Computed values

Compound & Space group & Method & Largest spin moment within a sphere without 4f moments [μB] \\
\hline
SmCo2Ge2 & I4/mmm & r2SCAN & 1.02 \\
Pr2Co2SiC & Immm & r2SCAN & 0.77 \\